Simulation summary

When ordered Ta0.5Nb0.5C in R-3m is calculated with DFT (PBEsol), the density of states within about 0.4 eV of the Fermi level is 0.337 states/eV per atom. When a Mg-for-Ti substitution (Mg(Ti)) in 1T-TiSe2 (1 in 9) is calculated with vdW-DF2 (remark: doubtful: it includes the strain energy of another functional's geometry), the substitution energy is 1.5 eV. When a two-dimensional structure of ordered BiOBr0.5I0.5 in P4mm (1 layer) is calculated with rVV10, the formation energy is -1.2 eV per atom. When the (010) face of Ta5Mo in Cmmm (6.9 Å film) is calculated with HSE06 hybrid DFT, the work function is 5.0 eV. When the (100) surface of SrCaAg in I4mm (9.5 Å film) is calculated with r²SCAN+rVV10, the density of states within about 0.2 eV of the Fermi level is 0.810 states/eV per atom. We ran r2SCAN meta-GGA on the (010) surface of RbTlCdSe2 in C2/m (4.4 Å film) and found that its electron affinity is 1.7 eV. When MgY2Rh4P3 in C222 is calculated with HISS, the density of states within about 0.4 eV of the Fermi level is 0.265 states/eV per atom. When ordered Ga0.4Al0.6P in Cm is calculated with MN15-L, the onset of strong absorption (10 per μm) is 3.974 eV, the reflectance at 589 nm is 24.52 %, the refractive index at 589 nm is 2.962, the extinction coefficient at 589 nm is 0.000, the refractive index at 193 nm is 1.881 and the extinction coefficient at 193 nm is 3.085. We ran DFT (PBEsol) on the (001) face of pyrite-type FeTe2 (9.3 Å film) and found that its calculated smallest direct gap is 0.176 eV. When the (110) face of Fe2Ni3Cu in P4/mmm (10.5 Å film) is calculated with HSE06 hybrid DFT, the density of states within about 0.2 eV of the Fermi level is 0.257 states/eV per atom, the spin polarisation near the Fermi level is -13.51 % and the largest spin moment on one atom is 3.400 μB. When HfZrTi4N6 in Cm is calculated with MACE-MPA-0 (machine-learned potential), the shear modulus (Hill average) is 130.5 GPa, the Young's modulus (Hill average) is 332.2 GPa, the highest zone-centre vibration of the computed cell is 558.3 cm⁻¹, the energy of mixing from HfTi2N3 and ZrTi2N3 in the C2/m structure is 1.138 meV/atom, the Poisson's ratio (Hill average) is 0.273 and the longitudinal speed of sound in a polycrystal is 7.620 km/s. When a neutral Cu-on-W antisite (Cu(W)) (next to 4 Ag and 8 Al) in W2Ag2CuAl3 in P4mm (32-atom cell) is calculated with DFT-LDA, the density of states within about 0.4 eV of the Fermi level is 0.577 states/eV per atom. We ran r2SCAN meta-GGA on Pt5NiGeSi2 in I-4m2 and found that its density of states within about 0.2 eV of the Fermi level is 0.295 states/eV per atom. When Lu substituting for Pt in half-Heusler TiPtGe in F-43m (1 in 8) is calculated with r2SCAN meta-GGA, the calculated gap between filled and empty levels is 0.182 eV. When the (10-11) face of TiAg2 in P6/mmm (6.7 Å film) is calculated with HISS, the density of states within about 0.2 eV of the Fermi level is 0.604 states/eV per atom. When the (100) face of Sc4GeO8 in C2/m (10.1 Å film) is calculated with HSE06 hybrid DFT, the ionization potential is 9.3 eV. We ran DFT-LDA on hexagonal TiB2 and found that its density of states within about 0.4 eV of the Fermi level is 0.143 states/eV per atom. When a (001) thin film of PtPd3Ag2 (about 8 Å thick (on the ordered crystal's own axes), with Au for the outermost Ag) is calculated with DFT (PBEsol), the mean distance to the nearest neighbour is 2.710 Å, the height between the outermost atoms is 6.973 Å and the distance from a replaced site to the nearest atom of the rest of the film is 2.753 Å. When Ni6CuAl5 in Immm is calculated with HSE06 hybrid DFT, the density of states within about 0.4 eV of the Fermi level is 0.353 states/eV per atom. When the (10-10) surface of Ni2Si in P-62m (22.1 Å film) is calculated with HSE03, the work function is 4.9 eV. When Ni2Si (Pnma) is measured, the work function is 4.94 eV. We ran HSE06 hybrid DFT on the (100) surface of GaAl4Sb5 in I-4m2 (8.7 Å film) and found that its calculated band gap is 1.3 eV. Measurements on Al0.8Ga0.2Sb (alloy, F-43m) find a band gap of 1.49 eV (300 K, cast ingot, p-type 8.6e17 to 2.8e18 cm-3, optical). When an Al-for-As substitution (Al(As)) (8-fold site) in NbAs2 in C2/m (1 in 24) is calculated with r²SCAN+SOC (remark: doubtful: it includes the strain energy of another functional's geometry), the substitution energy is 1.8 eV. When Fe substituting for Al in γ-TiAl in P4/mmm (6.25% Fe) is calculated with DFT-LDA, the density of states within about 0.4 eV of the Fermi level is 0.903 states/eV per atom. We ran HSE06 hybrid DFT on the neutral Ir vacancy (V(Ir)) in NbIrCo4 in F-43m (24-atom cell) (remark: doubtful: the run may have ended in a false, metastable or unconverged electronic or spin state) and found that its density of states within about 0.4 eV of the Fermi level is 0.396 states/eV per atom, its spin polarisation near the Fermi level is -18.97 %, its net spin moment of the cell is 27.19 μB and its largest spin moment on one atom is 2.048 μB.